Calculated properties

An O atom (bonded to 1 In, 1 Ga and 2 Zn; 3.41 Å from the defect) at an O vacancy holding one H (charge +1; as H on metal; the missing O was bonded to 1 In, 1 Ga and 1 Zn; nearest metals Ga at 1.7 Å, Zn at 2.1 Å, In at 2.3 Å, Zn at 2.8 Å and Zn at 3.0 Å) in a-InGaZnO₄ was studied in LAK on r2SCAN geometries (remark: such values missed their lab check; a learned potential made the glass), where its oxygen-17 quadrupolar coupling C_Q equals 2.58 MHz.